DFT results

[r²SCAN+rVV10] TaW₃S₆Se₂ in Imm2, orthorhombic (remark: doubtful): N(E) within ~0.4 eV of E_F = 0.217 states/eV per atom